Computed values

According to PBEsol ΔSCF on r²SCAN+rVV10 geometries, a surface Zn atom (bonded to 4 O; 1.3 Å below the adsorbate-free surface's top heavy atom) beside intact adsorbed iPrOH on hydroxylated w-ZnO(0001) with a bridging OH coverage of 5.6 nm⁻² (surface coverage 0.92 nm⁻²) (remark: the slab has an unscreened polarization field; the slab's own field lowers the top's lines by roughly 0.2 eV against the substrate's; at best metastable, as a reacted form is lower; a bond of the surface opens) has a zinc 2p3/2 core-electron binding energy shift (ΔCEBE) from the same level in the substrate of 0.57 eV.